DFT results

tetragonal Y2O2Se (I4/mmm) was studied in HSE03+SOC, where its average volume per atom equals 17.6 Å^3/atom.
Within rVV10, rhombohedral PtSSe (R-3m) is found to have an average volume per atom of 21.1 Å^3/atom.